DFT results

compound & symmetry & system & measured & theory & remark & result \\
\hline
Hg$_2$CrO$_4$ & - & nanosheet, on the lattice of Hg2MoO4 & - & DFT (PBE) & doubtful & theoretical smallest direct gap 1.929 eV \\
B3 ZnO & - & - & band gap = 3.27 eV (zinc blende) & DFT (PBEsol) & - & theoretical smallest direct gap 0.588 eV \\
MgCdMnO$_3$ & #156 & - & - & DFT (PBEsol) & - & theoretical band gap 0.00 eV \\
In$_8$GeSiO$_{16}$ & #2 & at 4 GPa & - & DFT (PBEsol) & - & longest distance from O to its first shell of neighbours 2.292 Å; change in volume -4.664 % \\